r²SCAN+rVV10 run on Ge4Te3S (P2/c) finished: conduction-band density-of-states effective mass = 0.54 m_e, effective density of states in the conduction band at 300 K = 9.9e+18 cm^-3, energy of the next conduction band above the lowest one = 0.01 eV, effective hole mass = 0.099 m_e, mh* (DOS) = 0.21 m_e, effective valence band density of states (300 K) = 2.4e+18 cm^-3
r²SCAN+rVV10 run on C8H8ClNO (Cc) finished: conduction-band density-of-states effective mass = 5.3 m_e, effective density of states in the conduction band at 300 K = 3.1e+20 cm^-3, energy of the next conduction band above the lowest one = 0.00 eV, effective hole mass = 5.3 m_e, mh* (DOS) = 6.7 m_e, effective valence band density of states (300 K) = 4.3e+20 cm^-3